Simulation summary

Within r2SCAN, the Sc-Mn-Ni compound Sc4MnNi (space group F-43m, No. 216) is found to have a highest magnetic moment on any atom of 3.89 μB, a magnetisation μ_0M of 0.00 T, an absolute spin polarisation at the Fermi level of 0.00 % and an energy by which FM order is favored over the best competing order of -53 meV per magnetic atom.
Within r2SCAN, chromium titanium nitride (CrTi2N4) (space group Fd-3m, No. 227) is found to have a highest magnetic moment on any atom of 1.56 μB, a magnetisation μ_0M of 0.32 T, an absolute spin polarisation at the Fermi level of 96 % and an energy by which FM order is favored over the best competing order of 4 meV per magnetic atom.
copper osmium oxide (Cu3OsO6) (space group Ia-3, No. 206) was studied in r²SCAN+U, where its highest magnetic moment on any atom equals 0.76 μB, its magnetisation μ_0M equals 0.11 T and its absolute spin polarisation at the Fermi level equals 100 %.
GeC (space group C2/m) was studied in r²SCAN+rVV10 (remark: the magnetic order is undecided), where its highest magnetic moment on any atom equals 0.23 μB, its magnetisation μ_0M equals 0.00 T, its absolute spin polarisation at the Fermi level equals 0.00 % and its energy by which FM order is favored over the best competing order equals -3 meV per magnetic atom.
Mn3AsO8H4 (space group Pnma, No. 62) was studied in r²SCAN+U, where its highest magnetic moment on any atom equals 4.23 μB, its magnetisation μ_0M equals 0.00 T and its energy by which FM order is favored over the best competing order equals -8 meV per magnetic atom.
Within r2SCAN, FeNi5Ge2 (space group I41/amd) is found to have a highest magnetic moment on any atom of 2.94 μB, a magnetisation μ_0M of 0.46 T, an absolute spin polarisation at the Fermi level of 23 % and an energy by which FM order is favored over the best competing order of 5 meV per magnetic atom.
Within r2SCAN, manganese hafnium nitride (MnHfN2) (space group I41/amd, No. 141) is found to have a highest magnetic moment on any atom of 3.88 μB, a magnetisation μ_0M of 1.16 T, an absolute spin polarisation at the Fermi level of 6 % and an energy by which FM order is favored over the best competing order of 13 meV per magnetic atom.
magnesium chromium carbide (Mg2Cr5C3) (space group R3m, No. 160) was studied in r2SCAN, where its highest magnetic moment on any atom equals 2.03 μB, its magnetisation μ_0M equals 0.19 T and its absolute spin polarisation at the Fermi level equals 5 %.
Within r²SCAN+U, ordered CuGe0.5Si0.5O3 (space group Pmma, No. 51) is found to have a highest magnetic moment on any atom of 0.73 μB, a magnetisation μ_0M of 0.00 T and an energy by which FM order is favored over the best competing order of -13 meV per magnetic atom.
Within r²SCAN+U+rVV10, copper chromium oxide (CuCr2O6) (space group P42/mnm, No. 136) is found to have a highest magnetic moment on any atom of 1.51 μB, a magnetisation μ_0M of 0.14 T, an absolute spin polarisation at the Fermi level of 100 % and an energy by which FM order is favored over the best competing order of -82 meV per magnetic atom.
the V-Mn-Ga compound V3Mn3Ga2 (space group Pn-3m, No. 224) was studied in r2SCAN, where its highest magnetic moment on any atom equals 3.27 μB, its magnetisation μ_0M equals 0.78 T and its absolute spin polarisation at the Fermi level equals 27 %.
NaFe4N4 (space group I4/m) was studied in r2SCAN, where its highest magnetic moment on any atom equals 3.01 μB, its magnetisation μ_0M equals 0.00 T, its absolute spin polarisation at the Fermi level equals 0.00 % and its energy by which FM order is favored over the best competing order equals -407 meV per magnetic atom.
lanthanum niobium oxide (La2NbO4) (space group I-42m, No. 121) was studied in r2SCAN, where its highest magnetic moment on any atom equals 0.16 μB, its magnetisation μ_0M equals 0.00 T and its energy by which FM order is favored over the best competing order equals -13 meV per magnetic atom.
Within r2SCAN, MnBiSiO5 (space group C2/c, No. 15) is found to have a highest magnetic moment on any atom of 3.17 μB, a magnetisation μ_0M of 0.00 T and an energy by which FM order is favored over the best competing order of -4 meV per magnetic atom.
cobalt tin oxide (CoSnO4) (space group Pbcn, No. 60) was studied in r²SCAN+U+rVV10, where its highest magnetic moment on any atom equals 0.91 μB, its magnetisation μ_0M equals 0.00 T and its energy by which FM order is favored over the best competing order equals -5 meV per magnetic atom.
Fe3Sb2O7Br (space group R3m, No. 160) was studied in r²SCAN+U+rVV10, where its highest magnetic moment on any atom equals 3.87 μB, its magnetisation μ_0M equals 0.00 T and its energy by which FM order is favored over the best competing order equals -35 meV per magnetic atom.
yttrium hafnium silicide (Y2HfSi) (space group Pbcm, No. 57) was studied in r2SCAN (remark: the magnetic order is undecided), where its highest magnetic moment on any atom equals 0.40 μB, its magnetisation μ_0M equals 0.00 T, its absolute spin polarisation at the Fermi level equals 0.00 % and its energy by which FM order is favored over the best competing order equals -1 meV per magnetic atom.
manganese gold silicide (Mn2Au3Si) (space group P63/mmc, No. 194) was studied in r2SCAN, where its highest magnetic moment on any atom equals 4.17 μB, its magnetisation μ_0M equals 0.00 T, its absolute spin polarisation at the Fermi level equals 0.00 % and its energy by which FM order is favored over the best competing order equals -64 meV per magnetic atom.
Within r²SCAN+U, La2CuAlO6 (space group P21/c) is found to have a highest magnetic moment on any atom of 0.87 μB, a magnetisation μ_0M of 0.00 T and an energy by which FM order is favored over the best competing order of -223 meV per magnetic atom.
Ce3EuErN5 (space group P21/m) was studied in r2SCAN (remark: 4f moments left out; the magnetic order is undecided), where its highest magnetic moment on any atom equals 6.50 μB and its energy by which FM order is favored over the best competing order equals 4 meV per magnetic atom.
Within r²SCAN+U, NiGeRuO5 (space group P-1, No. 2) is found to have a highest magnetic moment on any atom of 1.66 μB, a magnetisation μ_0M of 0.00 T and an energy by which FM order is favored over the best competing order of -32 meV per magnetic atom.
Within r2SCAN, MnFe5B3 (space group I4/mcm) is found to have a highest magnetic moment on any atom of 2.96 μB, a magnetisation μ_0M of 1.64 T, an absolute spin polarisation at the Fermi level of 62 % and an energy by which FM order is favored over the best competing order of 74 meV per magnetic atom.
the Fe-Ni-Pt compound FeNi2Pt2 (space group Cmmm, No. 65) was studied in r2SCAN, where its highest magnetic moment on any atom equals 3.19 μB, its magnetisation μ_0M equals 0.99 T, its absolute spin polarisation at the Fermi level equals 56 % and its energy by which FM order is favored over the best competing order equals 32 meV per magnetic atom.
Within r2SCAN, Sn2Cr14Ni8Be7O40 (space group P1, No. 1) is found to have a highest magnetic moment on any atom of 2.48 μB, a magnetisation μ_0M of 0.03 T and an energy by which FM order is favored over the best competing order of -37.6 meV per magnetic atom.
Within r²SCAN+rVV10, V2SiSe5 (space group P-1, No. 2) (remark: the magnetic order is undecided) is found to have a highest magnetic moment on any atom of 2.07 μB, a magnetisation μ_0M of 0.25 T, an absolute spin polarisation at the Fermi level of 100 % and an energy by which FM order is favored over the best competing order of 0.0 meV per magnetic atom.
SrFe4Si2P2 (space group I4/mmm) was studied in r2SCAN, where its highest magnetic moment on any atom equals 2.37 μB, its magnetisation μ_0M equals 0.00 T, its absolute spin polarisation at the Fermi level equals 0.00 % and its energy by which FM order is favored over the best competing order equals -146 meV per magnetic atom.
nickel tin oxide (NiSnO3) (space group Pmn21, No. 31) was studied in r²SCAN+U+rVV10, where its highest magnetic moment on any atom equals 1.66 μB, its magnetisation μ_0M equals 0.00 T and its energy by which FM order is favored over the best competing order equals -87 meV per magnetic atom.
strontium copper oxide (Sr3Cu2O4) (space group Cmcm, No. 63) was studied in r2SCAN, where its highest magnetic moment on any atom equals 0.46 μB, its magnetisation μ_0M equals 0.00 T, its absolute spin polarisation at the Fermi level equals 0.00 % and its energy by which FM order is favored over the best competing order equals -65 meV per magnetic atom.
Within r²SCANh, strontium scandium oxide (Sr2ScO3) (space group Immm, No. 71) is found to have a highest magnetic moment on any atom of 0.09 μB and a magnetisation μ_0M of 0.00 T.
Within r2SCAN, LiMnTe2 (space group Fd-3m) is found to have a highest magnetic moment on any atom of 4.19 μB, a magnetisation μ_0M of 0.49 T, an absolute spin polarisation at the Fermi level of 99 % and an energy by which FM order is favored over the best competing order of 61 meV per magnetic atom.
CrWF7 (space group P21) was studied in r²SCAN+U+rVV10 (remark: the magnetic order is undecided), where its highest magnetic moment on any atom equals 2.43 μB, its magnetisation μ_0M equals 0.15 T and its energy by which FM order is favored over the best competing order equals -2 meV per magnetic atom.
FeGa2S5 (space group Pnnm) was studied in r²SCAN+rVV10, where its highest magnetic moment on any atom equals 3.38 μB, its magnetisation μ_0M equals 0.00 T, its absolute spin polarisation at the Fermi level equals 0.00 % and its energy by which FM order is favored over the best competing order equals -352 meV per magnetic atom.